Computed values

Formula	Space group	Theory	Electron-phonon resistivity at 300 K [micro-ohm cm]
monoclinic IrNiLa2B2	No. 4	r2SCAN	147.5
Hf3Be4C5	R-3m	r2SCAN	55.7
La2Ni2I	C2	r2SCAN	167.2
tetragonal Au2MgSc	No. 123	r2SCAN	13.8
trigonal Ag7Ti3C2	No. 164	r2SCAN	9.1
Li2BC5	Cmcm	r2SCAN	5.6
tetragonal AlCuNi2	No. 139	r2SCAN	4.2
hexagonal NbTi3N4	No. 194	r2SCAN	51.6
Ca2Pd6C	Fm-3m	r2SCAN	31.2
triclinic AgCa2N	No. 2	PBEsol	32.0
Ni3PdZn4	P4/mmm	r2SCAN	5.0
trigonal Ti3C2Cl	No. 164	PBEsol	32.4
tetragonal Nd2SbO	No. 129	r2SCAN	45.3
Ba2C12HF	P-6m2	PBEsol	10.2
tetragonal TlAg7Se	No. 129	r2SCAN	13.9
cubic NbBaO3	-	r2SCAN	9.9
Pd3Au2Cd	P4/nmm	r2SCAN	5.1
tetragonal AuPt2CaB	No. 129	r2SCAN	24.3
cubic NbZr3N4	No. 221	PBEsol	20.5
orthorhombic HfGeSi	No. 63	r2SCAN	19.9
tetragonal PtPd2LaB	No. 99	r2SCAN	13.4
hexagonal Sc2SiBSe	No. 187	PBEsol	18.0
Sc3O4	Pm-3m	r2SCAN	17.0
trigonal Y3C2	No. 164	PBEsol	48.0
monoclinic Li4Si2H	No. 12	r2SCAN	17.9
trigonal Zn2Ti2N	No. 164	r2SCAN	25.2
Sc2CuN	P4/nmm	PBEsol	20.4
trigonal Sc3P2S	No. 164	r2SCAN	15.3
Sr2N	R-3m	PBEsol	9.3
orthorhombic Al4RuMo2B2	No. 65	PBEsol	36.5
MAX-phase InZr2N	-	r2SCAN	31.5
orthorhombic RuTcY	No. 46	r2SCAN	55.3